bare amorphous Al2O3, Cl atom (bonded to Al of the surface) of reacted AlMe2Cl (split into C2H6Al (on Al and O) and Cl (on Al)), coverage 0.90 per nm²
functional: HSE06 ΔSCF on r2SCAN+rVV10 geometries
remark: not checked against measurements; one small patch, and a learned potential made the glass; other products may be lower
core-level Cl 2p3/2 binding-energy shift (relative to Cl bonded to Al in gaseous AlMe2Cl): -1.01 eV

Cu(111) (clean surface), Cl atom (bonded to 3 Cu of the surface) of reacted SiHCl3 (split into Cl2HSi (on Cu) and Cl (on Cu)), adsorbed at an areal density of 1.14/nm²
functional: PBEsol ΔSCF on r2SCAN+rVV10 geometries
remark: not checked against measurements; other products may be lower
Cl 2p3/2 binding energy shift relative to Cl bonded to Si in gas-phase SiHCl3 (work function of the adsorbate-free surface added): -3.37 eV

dehydrated amorphous SiO2 with strained, exposed Si sites and 1.4 free OH/nm², Cl atom (in Cl5Si2; bonded to Si; one of 5 alike) of reacted Si2Cl6 (split into Cl5Si2 (on O) and Cl (on Si)), adsorbed at an areal density of 0.69/nm²
functional: PBEsol ΔSCF on r2SCAN+rVV10 geometries
remark: not checked against measurements; one small patch, and a learned potential made the glass; the surface is metastable, as it has a lower form; other products may be lower
Cl 2p3/2 core-level shift with respect to Si-bound Cl in gaseous Si2Cl6: -0.60 eV

bare Si(100) p(2×2) surface with tilted dimers, Cl atom (in BCl2; bonded to B; one of 2 alike) of reacted BCl3 (split into BCl2 (on Si) and Cl (on Si)), adsorbed at an areal density of 0.85/nm²
functional: PBEsol ΔSCF on r2SCAN+rVV10 geometries
remark: not checked against measurements; other products may be lower
Cl 2p3/2 core-level shift with respect to B-bound Cl in gaseous BCl3: -1.94 eV